According to r2SCAN, sulfur on the nitrogen site (next to 1 Nb and 5 Ti) in ZrTi3NbN5 [I4mm] (doped with 20% sulfur) has an average DOS within approximately ±0.4 eV of the Fermi level of 0.394 states/eV per atom.
At the PBE+D3(BJ) level, a two-dimensional (2D) nanosheet of ordered W0.5Mo0.5Se2 [C2/m] (2L) shows an IP of 5.0 eV.
According to PBE+D3, GaBSb2 [P3m1] has an average DOS within approximately ±0.2 eV of the Fermi level of 0.078 states/eV per atom.
At the rSCAN level, Na2H [P-3m1] shows an average DOS within approximately ±0.4 eV of the Fermi level of 0.176 states/eV per atom.
At the PBE0@PBE level, a (0 1 0)-oriented ordered Sn0.5Si0.5O2 surface [Cmmm] (film 9.7 angstroms in thickness) shows a calculated band-gap energy of 3.8 eV.
At the r2SCAN level, ThSi [P63/mmc] shows an average DOS within approximately ±0.4 eV of the Fermi level of 0.409 states/eV per atom.
According to PET-OMat-S+D3(BJ) (machine-learned potential), Ti2N2ClBr [R3m] has a volume of 15 Å^3/atom.
According to LDA, a film with its surfaces parallel to the (10-10) planes of aluminium arsenide (ca. 14 Å thick, outermost arsenic exchanged for antimony) has an electron affinity (EA) of 3.9 eV.